First-principles data

LAK on r2SCAN geometries run on low-density amorphous InGaZnO4 (5.24 g/cm³), O atom (bonded to 2 Ga and 1 Zn; 3.12 Å from the defect) at an O vacancy holding two H (charge +2; as one H on metal and a hydroxyl; the missing O was bonded to 2 In and 1 Ga; nearest metals Ga at 1.8 Å, In at 2.3 Å, In at 2.4 Å, Ga at 3.2 Å and In at 3.4 Å) (remark: such values missed their lab check; a learned potential made the glass) finished: quadrupole coupling C_Q of ¹⁷O = -4.51 MHz